MACE-MPA-0 (machine-learned potential) run on ErCoAgB₂ (I4̄m2, No. 119) finished: mean atomic volume = 12.5 Å3/atom
DFT-PBE run on 8H-SiC (P6₃mc, No. 186), -0.75% uniaxial strain along [11-20] finished: lattice constant a = 3.093 Å, c-axis length = 20.25 Å, theoretical density = 3.188 g/cm³, average nearest-neighbor distance ⟨d_NN⟩ = 1.889 Å, minimum first-shell coordination distance d_min of Si = 1.889 Å, d_max from Si to its first coordination shell = 1.903 Å; vs lab value: unstrained SiC (8H, P63mc): a = 3.079, c = 20.147 Å; unstrained SiC (α, P63mc): density = 3220 kg/m³ (298 K)
DFT (LDA) run on In₄Al₂N₃Sb₃ (Cm, No. 8) finished: mean atomic volume = 20.1 Å3/atom
rigid-ion Morse (force field) run on ZnSnSi₂O₇ (C2, No. 5) finished: mean atomic volume = 11.5 Å3/atom
DFT (LDA) run on HfTiSe₄ (Cmmm, No. 65), +4.5% uniaxial strain along [100] finished: mean atomic volume = 23.9 Å3/atom
DFT-PBEsol run on C11b NbSi2 (I4/mmm) finished: ΔE_f = -0.56 eV atom⁻¹; vs lab value: NbSi2 (P6222): formation enthalpy = -138 kJ/mol (298 K)
DFT-PBEsol run on PbCd₂S₃ (Cc, No. 9), P1 order finished: mean atomic volume = 26.9 Å3/atom
DFT-PBE run on GaAlSb₂ (Cm, No. 8), +3.6% uniaxial strain along [100] finished: m_e* = 0.04 m_e
DFT (LDA) run on Ni (Fm-3m) (remark: doubtful) finished: magnetization M = 0.58 μB per atom; vs lab value: saturation moment per atom = 0.604 μB (fcc, 0 K)
HSE06@PBE run on WMoO₆ (P2₁/m, No. 11), +1% biaxial strain in the (001) plane finished: computed E_g^dir = 1.763 eV
DFT-PBE run on Pb₂AlNbO₆ (P4/mmm, No. 123) finished: arithmetic mean of the Voigt and Reuss shear moduli = 97.04 GPa, VRH Young's modulus = 244.6 GPa, elastic constant C11 = 307.0 GPa, elastic constant C12 = 106.5 GPa, elastic constant C13 = 111.5 GPa
MACE-MPA-0 (machine-learned potential) run on RuMo₄ (I4/mmm, No. 139) finished: mean atomic volume = 15.7 Å3/atom
DFT-PBE run on 2H-ScCuO₂ finished: frequency of the lowest Γ-point optical mode (negative values denote imaginary frequencies) = 52.78 cm^-1, average ε_∞ = 5.860, long-wavelength refractive index n_∞ averaged over polarisation directions = 2.421, extraordinary minus ordinary refractive index = -0.152
PET-OMat-S (machine-learned potential) run on AsGaSe₂Te (R3m, No. 160) (remark: doubtful: it includes the strain energy of another functional's geometry) finished: ΔE_f = -0.15 eV atom⁻¹
hybrid DFT (HSE06) run on PbZnSe₂ (P6₃mc, No. 186) finished: computed band gap = 1.05 eV
revPBE run on NaYBi₆ (P4/mmm, No. 123), -2% biaxial strain in the (001) plane (remark: doubtful: it relaxed to a cell whose proportions differ from the given one's by over 8%) finished: DOS near E_F (about ±0.2 eV) = 0.507 states/eV per atom, total energy per atom referenced to zero strain = 1.496 meV/atom, average in-plane normal stress (+ tensile, − compressive) = -0.085 GPa
PBE+D3(BJ) run on MoSSe (P6̄m2, No. 187), +2.4% biaxial strain in the (0001) plane finished: relative change in the (0001) interplanar spacing = -0.864 %
DFT (r2SCAN) run on Ba2Hf2SiCl5 (Immm) (remark: doubtful: it includes the strain energy of another functional's geometry) finished: ΔE_f = -1.77 eV atom⁻¹
WC run on HgZn₃S₂Se₂ (Amm2, No. 38), +2% biaxial strain in the (010) plane, other dimensions held finished: hole eff. mass (directional harmonic avg.) = 0.191 m_e, total energy per atom referenced to zero strain = 7.907 meV/atom, average in-plane normal stress (+ tensile, − compressive) = 2.677 GPa
LAK run on SiGe (Pm) (remark: doubtful: it includes the strain energy of another functional's geometry) finished: ΔE_f = 0.03 eV atom⁻¹
PBE+D3(BJ) run on AlB₇N₈ (Cm, No. 8), at 2 GPa finished: d_max from N to its first coordination shell = 1.528 Å, volumetric strain = -6.693 %
DFT-PBEsol run on InGaSb₂ (Pmmn, No. 59), at 8 GPa finished: DOS near E_F (about ±0.2 eV) = 0.408 states/eV per atom
DFT-PBEsol run on RuCo₂Si₆ (P3̄m1, No. 164) finished: DOS near E_F (about ±0.2 eV) = 0.335 states/eV per atom
DFT-PBEsol run on MnFeNi₆ (Cmmm, No. 65) finished: DOS near E_F (about ±0.4 eV) = 0.843 states/eV per atom, degree of spin polarisation around E_F = -18.10 %, max. atomic spin moment m_s = 3.119 μ_B
DFT-PBEsol run on PbCd5S2Se4 (Cm), +1.5% uniaxial strain along [010], other dimensions held (remark: doubtful) finished: hole eff. mass (directional harmonic avg.) = 0.911 m_e
vdW-DF2 run on NiCoSi4 (P4/mmm) finished: computed band gap = 0.00 eV
DFT-PBEsol run on Sr₂ZrTiO₆ (Fm3̄m, No. 225) (remark: doubtful) finished: hole eff. mass (directional harmonic avg.) = 1.209 m_e
DFT (LDA) run on Al3PAs2 (I-4m2), on the lattice of Ga3PAs2 finished: elastic constant C33 = 123.9 GPa, elastic constant C44 = 56.43 GPa, polycrystalline Poisson's ratio ν (Hill average) = 0.289, longitudinal wave velocity of the polycrystalline aggregate = 6.506 km s⁻¹, speed of sound (shear waves, polycrystal) = 3.546 km s⁻¹, Θ_D (elastic) = 425.3 K
PBE+D3(BJ) run on WRe₂SnTe₈ (Pm, No. 6), at 8 GPa finished: lattice constant a = 6.235 Å, b lattice parameter = 3.304 Å, c-axis length = 13.16 Å, theoretical density = 10.45 g/cm³, average nearest-neighbor distance ⟨d_NN⟩ = 2.725 Å, minimum first-shell coordination distance d_min of Sn = 2.830 Å
DFT (r2SCAN) run on MgCdZn₂Si₂O₈ (C2, No. 5), -1.5% biaxial strain in the (010) plane finished: lattice constant a = 9.505 Å, b lattice parameter = 7.206 Å, c-axis length = 6.484 Å, theoretical density = 4.484 g/cm³, average nearest-neighbor distance ⟨d_NN⟩ = 1.741 Å, minimum first-shell coordination distance d_min of Cd = 2.131 Å
GFN1-xTB (tight binding) run on W₂S₃Se (P6̄m2, No. 187), P-6m2 order with 15% unlike pairs finished: total-energy difference E − E(ordered P3m1) = -6.551 meV/atom
WC run on Ag₂CoSn (Pm, No. 6), spins alternating (010) planes finished: magnetization M = 0.00 μB per atom